Calculated properties

| crystal | space group | system | functional | remark | result |
|---|---|---|---|---|---|
| monoclinic Bi2Si2O7 | C2/m, no. 12 | - | DFT (r2SCAN) | - | calculated widest gap near the Fermi level 2.743 eV; calculated gap between filled and empty levels 2.743 eV |
| orthorhombic AgPS | Pnma, no. 62 | - | hybrid DFT (HSE06) | - | calculated widest gap near the Fermi level 0.951 eV; calculated gap between filled and empty levels 0.951 eV |
| RbMnI3 | P63/mmc | Cu substituting for Mn, 1 in 6 | hybrid DFT (HSE06) | - | calculated widest gap near the Fermi level 2.825 eV; net spin moment of the cell 4 μB; largest spin moment on one atom 4.523 μB |
| rhombohedral ZnSnF6 | R-3, no. 148 | Ga_Sn center, 1-in-4 replacement | HSEsol | doubtful: the run may have ended in a false, metastable or unconverged electronic or spin state | calculated widest gap near the Fermi level 5.689 eV; calculated gap between filled and empty levels 0.000 eV |